First-principles data

## clean GaN(000-1)-2×2 with Ga adatoms, neutral P atom on N's site, 1.05 nm² cell
HSE06-D3(BJ)//r2SCAN+rVV10 results
remark: r2SCAN+rVV10 missed its lab check
segregation energy from the fifth atomic layer to a top-layer site that bears an adatom (negative if favourable): -1.77 eV
threefold-site surface segregation energy relative to the fifth atomic layer (negative if favorable): -1.50 eV
ΔE_seg from the 5th to the 3rd atomic layer (negative favours segregation): -1.35 eV

## 2×2-reconstructed AlN(0001) surface with N adatoms and H coverage, neutral B atom on Al's site, 1.00 nm² slab cell
r2SCAN+rVV10 results
remark: this method missed its lab check; includes a rearrangement of the surface; the dopant has lost some of that site's bonds
segregation energy from the fifth atomic layer to a top-layer site that bears an adatom (negative if favourable): -0.11 eV
ΔE_seg from the 5th to the 3rd atomic layer (negative favours segregation): -0.28 eV